{"formula": "trigonal Al3InN4(11-20) surface", "sg": "P3m1", "case": "thickness t = 6.4 Å", "xc": "HSE06@PBE", "calculated minimum direct energy gap [eV]": 2.616}
{"formula": "tetragonal Al2CoMn(110) surface", "sg": "P4/mmm", "case": "thickness t = 5.9 Å", "xc": "GGA-PBEsol", "nearest-neighbor distance averaged over all atoms [angstrom]": 2.437, "distance between the top and bottom atomic planes of the slab [angstrom]": 4.166, "shortest interatomic distance d_min [angstrom]": 2.380}
{"formula": "cubic barium zirconium oxide", "sg": "Pm-3m", "case": "neutral vacant barium site, 40-atom supercell, elemental reference states", "xc": "GGA-PBE", "formation energy [eV]": 8.07}
{"formula": "tetragonal TlCsClI(110) surface", "sg": "P4mm", "case": "thickness t = 6.8 Å", "xc": "GGA-PBEsol", "surface energy γ [J/m^2]": 0.08}
{"formula": "monoclinic PtHfSSe3", "sg": "Cm", "case": "2D form, 2L", "xc": "GGA-PBEsol", "remark": "doubtful", "IP [eV]": 5.31}
{"formula": "rhombohedral Al3GaO6", "sg": "R3", "case": "neutral gallium antisite on the aluminum site (site 2 of 3), calculated in a cell of 70 atoms", "xc": "GGA-PBE", "mean radial shift ⟨Δr⟩ of the defect's first neighbours (negative if inward) [angstrom]": 0.057, "maximum atomic displacement in the host lattice [angstrom]": 0.077}
{"formula": "monoclinic Zn3CdSeSTe2", "sg": "Cm", "xc": "PBE0", "calculated max. energy gap near EF [eV]": 2.209, "calculated occupied-unoccupied gap [eV]": 2.209}
{"formula": "α-calcium dihydride(010) surface", "case": "thickness t = 7.1 Å", "xc": "HSE", "remark": "doubtful: the step to a band edge, which was taken from another method's bands, may not hold here", "calculated bandgap [eV]": 3.90}
{"formula": "trigonal AlGaNP", "sg": "P3m1", "xc": "GGA-PBEsol", "remark": "doubtful", "second-order elastic constant C44 [GPa]": 52.66, "Voigt-Reuss-Hill Poisson ratio ν_VRH": 0.315, "HV (empirical estimate) [GPa]": 7.565, "longitudinal sound speed in the polycrystalline material [km/s]": 6.880, "polycrystalline transverse sound velocity [km/s]": 3.578, "θD from elastic constants [K]": 483.1}
{"formula": "orthorhombic CaSrSi(100) surface", "sg": "Pnma", "case": "thickness t = 8.1 Å", "xc": "LDA", "surface energy γ [J/m^2]": 0.77}
{"formula": "tetragonal Ru2NbTi(110) surface", "sg": "P4/mmm", "case": "thickness t = 8.7 Å", "xc": "GGA-PBEsol", "remark": "doubtful", "average DOS within approximately ±0.2 eV of the Fermi level [states/eV per atom]": 0.787}
{"formula": "triclinic HgCd5STe5", "sg": "P1", "xc": "Stillinger-Weber (force field)", "volume [Å^3/atom]": 32.3}
{"formula": "InBNP", "sg": "R3m", "xc": "GGA-PBE", "a-axis length [angstrom]": 3.395, "unit-cell parameter c [angstrom]": 17.02, "density [g/cm^3]": 5.004, "nearest-neighbor distance averaged over all atoms [angstrom]": 1.823, "shortest interatomic distance d_min [angstrom]": 1.526}
{"formula": "rhombohedral Al3GaPAs3(11-20) surface", "sg": "R3m", "case": "thickness t = 10.0 Å", "xc": "HSE", "electron affinity (EA) [eV]": 4.26}
{"formula": "Sb4Se3Te3", "sg": "P-1", "case": "Br substituting for Se (3-fold site), 1 in 9", "xc": "PBEsol+D3(BJ)", "remark": "doubtful: it includes the strain energy of another functional's geometry", "substitution energy E_sub [eV]": 0.11}
{"formula": "1T-SnSSe", "case": "2D form, 4L", "xc": "PBE+D3", "electron band mass [m0]": 0.36}
{"formula": "Ba3GaN3", "case": "(0001) film, about 8 Å thick (on the ordered crystal's own axes), with Sc for the outermost Ga", "xc": "HSE", "IP [eV]": 2.87}
{"formula": "wurtzite CdS", "sg": "P63mc", "case": "(10-10) surface, 14.3 Å film", "xc": "PBE+D3(BJ)", "calculated minimum direct energy gap [eV]": 1.556, "experiment": "bulk CdS (P63mc): band gap = 2.4 eV (295 K)"}
{"formula": "cubic NaTl (sodium thallide)", "sg": "Pm-3m", "case": "(110) facet, thickness t = 10.9 Å", "xc": "vdW-DF2", "average DOS within approximately ±0.2 eV of the Fermi level [states/eV per atom]": 0.565}
{"formula": "orthorhombic MoPAs(010) surface", "sg": "Cmc2_1", "case": "thickness t = 17.3 Å", "xc": "r²SCAN", "electron work function [eV]": 4.88}
{"formula": "α-beryllium dichloride", "sg": "Ibam", "case": "selenium-on-chlorine substitution, site fraction 1/20", "xc": "LDA", "remark": "doubtful: it includes the strain energy of another functional's geometry", "substitution energy E_sub [eV]": 3.21}
{"formula": "triclinic SiO2 (silicon(IV) oxide)", "sg": "P1", "case": "phosphorus-on-oxygen substitution (site 6 of 8), site fraction 1/16", "xc": "GGA-PBEsol", "a-axis length [angstrom]": 4.971, "b-axis length [angstrom]": 6.989, "unit-cell parameter c [angstrom]": 6.988, "average distance from the impurity site to the 2 nearest atoms [angstrom]": 2.232, "atomic volume change ΔΩ/Ω0 [%]": 1.073}
{"formula": "hexagonal MoN (molybdenum mononitride)", "sg": "P6_3/mmc", "case": "(10-10) facet, thickness t = 12.3 Å", "xc": "r2SCAN+D3(BJ)-ATM", "calculated bandgap [eV]": 0.00, "experiment": "bulk MoN (hexagonal, ordered, P63mc): band gap = 0 eV (a metal, no gap)"}
{"formula": "cubic Al3ScN4", "sg": "Pm-3m", "xc": "PET-OMAD-S (machine-learned potential)", "volume [Å^3/atom]": 9.2}
{"formula": "hexagonal Hf3Sc(0001) surface", "sg": "P6_3/mmc", "case": "thickness t = 5.0 Å", "xc": "GGA-PBE", "electron work function [eV]": 4.00}
{"formula": "Ta2Nb2AsP3", "sg": "Pmm2", "xc": "r²SCAN", "average DOS within approximately ±0.4 eV of the Fermi level [states/eV per atom]": 0.193}
{"formula": "orthorhombic germanium(II) sulfide", "case": "2D form, 1L", "xc": "GGA-PBE", "remark": "doubtful: it includes the strain energy of another functional's geometry", "formation energy [eV/atom]": -0.24}
{"formula": "monoclinic GeSi2N4", "sg": "Pm", "case": "neutral vacant nitrogen site (site 4 of 8), calculated in a cell of 28 atoms", "xc": "LDA", "remark": "doubtful", "net μ_spin per cell [Bohr magnetons]": 0.469, "largest atomic spin magnetic moment [Bohr magnetons]": 0.069}
{"formula": "orthorhombic ScGe (scandium monogermanide)", "sg": "Cmcm", "case": "(001) facet, thickness t = 16.8 Å", "xc": "GGA-PBEsol", "electron work function [eV]": 3.73}
{"formula": "monoclinic Al4P3As(010) surface", "sg": "Cm", "case": "thickness t = 5.9 Å", "xc": "PW91", "IP [eV]": 5.39}
{"formula": "δ′-dititanium nitride(110) surface", "case": "thickness t = 4.4 Å", "xc": "GGA-PBEsol", "average DOS within approximately ±0.2 eV of the Fermi level [states/eV per atom]": 1.256}
{"formula": "cubic Cu3N (tricopper nitride)", "sg": "Pm-3m", "case": "arsenic-on-nitrogen substitution, site fraction 1/8", "xc": "PET-OMAD-S (machine-learned potential)", "substitution energy E_sub [eV]": 0.86}